Crystal	Space group	System	Functional	Remark	E_surf [J m-2]
NbAu2	P6/mmm	(10-10) surface, 12.0 Å film	r2SCAN+SOC	doubtful: it includes the strain energy of another functional's geometry	2.14
cubic dicalcium stannide	Fm-3m	(110)-oriented surface, 10.6 Å slab	GGA-PBEsol	-	0.67
In3PAs2	Imm2	(100)-oriented surface, 8.5 Å slab	LAK	doubtful: it includes the strain energy of another functional's geometry	0.61
Sc2CoSi2	C2/m	(010)-oriented surface, 3.9 Å slab	GGA-PBEsol	-	2.11
CoGa2Al6	Immm	(001)-oriented surface, 18.7 Å slab	HSE	doubtful: it includes the strain energy of another functional's geometry	0.97
SrCaGe	P4/nmm	(100)-oriented surface, 17.1 Å slab	MACE-MPA-0 (machine-learned potential)	-	0.54
Ag2SiSe3	Cmc21	(100) surface, 12.0 Å film	HSE	-	0.08
Sr2SbBr	I41/amd	(110)-oriented surface, 9.2 Å slab	GGA-PBEsol	-	0.62